According to AM05, BiHf2As (space group No. 166) has a formation energy from the elements of -0.54 eV/atom.
According to HSE06 hybrid DFT, GaInZnO4 (space group No. 74) has a formation energy from the elements of -1.73 eV/atom.
At the DFT (PBEsol) level, Ag5Ta (space group No. 12) shows a formation energy from the elements of 0.18 eV/atom.
According to GAM, YMnNiGe2 (space group I-4m2) (remark: doubtful) has a formation energy from the elements of -0.38 eV/atom.
At the HSE06 hybrid DFT level, HgSn2MgSe4 (space group No. 10) (remark: doubtful: it includes the strain energy of another functional's geometry) shows a formation energy from the elements of -0.54 eV/atom.
At the DFT-LDA level, IrCo2Mn3Si6 (space group No. 12) (remark: doubtful: it includes the strain energy of another functional's geometry) shows a formation energy from the elements of -0.55 eV/atom.
At the r2SCAN meta-GGA level, Ti5Ag3 (space group P4/mmm) shows a formation energy from the elements of -0.02 eV/atom.
At the r2SCAN meta-GGA level, Ga2SbNAs2 (space group P3m1) shows a formation energy from the elements of 0.09 eV/atom.
At the DFT-LDA level, AlB2N3 (space group No. 176) (remark: doubtful: it includes the strain energy of another functional's geometry) shows a formation energy from the elements of -1.33 eV/atom.
At the rev-vdW-DF2 level, NiSnSe3 (space group C2/m) shows a formation energy from the elements of -0.22 eV/atom.
According to SevenNet-0 (machine-learned potential), Cr3Ni (space group Cmmm) (remark: doubtful: it relaxed to a cell whose proportions differ from the given one's by over 8%) has a formation energy from the elements of -0.02 eV/atom.
At the r2SCAN meta-GGA level, In3CuAg8 (space group No. 156) shows a formation energy from the elements of 0.08 eV/atom.
According to r2SCAN meta-GGA, Cr8WTaHf2 (space group No. 115) has a formation energy from the elements of 0.12 eV/atom.
According to SevenNet-l3i5 (machine-learned potential), RuCo2Nb3Si3 (space group No. 156) has a formation energy from the elements of -0.31 eV/atom.
At the AM05 level, HfFeRhTl (space group F-43m) shows a formation energy from the elements of -0.15 eV/atom.
According to DFT-LDA, Ga2MgTe4 (space group No. 40) (remark: doubtful: it includes the strain energy of another functional's geometry) has a formation energy from the elements of -0.39 eV/atom.
According to SCAN, Pd8WNb (space group No. 83) has a formation energy from the elements of -0.23 eV/atom.
At the r2SCAN+rVV10 level, Sn3Si (space group I-42d) (remark: doubtful: it includes the strain energy of another functional's geometry) shows a formation energy from the elements of 0.24 eV/atom.
At the MS0 level, CrTiZr2S8 (space group No. 164) (remark: doubtful: it includes the strain energy of another functional's geometry) shows a formation energy from the elements of -1.31 eV/atom.
At the MACE-MPA-0+D3(BJ) (machine-learned potential) level, Sb3Cl14Br (space group No. 87) shows a formation energy from the elements of -0.82 eV/atom.
According to r2SCAN+D3(BJ), MoNb2HfS8 (space group No. 44) has a formation energy from the elements of -1.25 eV/atom.
According to DFT-LDA, Al3In3P2Bi3Sb (space group Pmm2) (remark: doubtful: it includes the strain energy of another functional's geometry) has a formation energy from the elements of -0.06 eV/atom.
At the PET-OMat-S (machine-learned potential) level, Cr2TiW2N5 (space group P-6m2) (P-6m2 order with 0% unlike pairs) shows a formation energy from the elements of -0.66 eV/atom.
At the r2SCAN meta-GGA level, AgScSe2 (space group No. 12) shows a formation energy from the elements of -1.27 eV/atom.